crystal & theory & remark & base-10 logarithm of the desorption rate constant in s⁻¹ at 200 °C & base-10 logarithm of the desorption rate constant in s⁻¹ at 300 °C & base-10 logarithm of the desorption rate constant in s⁻¹ at 400 °C \\
\hline
MoO2F on the (110) surface of molybdenum & detailed balance with unit sticking on r2SCAN+rVV10//rev-vdW-DF2 & the same calculation in rev-vdW-DF2 missed its lab check on binding energies & -41.9 & -31.5 & -24.2 \\
BH2OC(CH3)(CHC(CH3)(O))/Ru(10-11) & detailed balance with unit sticking on rev-vdW-DF2 & this method missed its lab check on binding energies; some starts fell apart, so it may be short-lived & -13.1 & -7.5 & -3.6 \\